DFT results

| Crystal | System | Method | Remark | Harmonic wavenumber [cm^-1] |
|---|---|---|---|---|
| SiO2(101) (α-cristobalite, 4.9 single silanols/nm²) | band of the Si-O stretch of OH bonded to Si (mixed with the bend of OH bonded to Si; the lower in wavenumber of 2 such; one mode per cell) at the reacting site after the step O-MoCl4* + BEt3 → O-MoEtCl3* + BEt2Cl (earlier: MoCl5 binds at O-H and loses Cl as HCl), 1.6 nm² cell | rev-vdW-DF2 | such values missed their lab check in r2SCAN+rVV10; the product may have lower forms | 869 |